Task: estimate the HSE06 hybrid DFT result for oxygen vacancy (V_O) close to the interface between amorphous HfO₂ and amorphous InGaZnO₄ (2.0 Å from interface 2 in a-InGaZnO₄, coordinated by 2 Ga, 1 In and 1 Zn, E_F at the a-InGaZnO₄ VBM, chemical potential referenced to O₂ molecules) (remark: one site in one model; not checked against measurements).
Answer: defect formation energy in charge state 0 4.13 eV

Q: What does r2SCAN meta-GGA give for a vacancy of In next to interstitial H in zinc-blende InP [F-43m] (charge -2, atom: In with 4 P at 2.52 to 2.60 Å, 4.1 Å from the defect)?
A: The ground-state partial charge on indium from Bader analysis is 0.79 e and the change in In Bader charge relative to the perfect crystal is -0.03 e.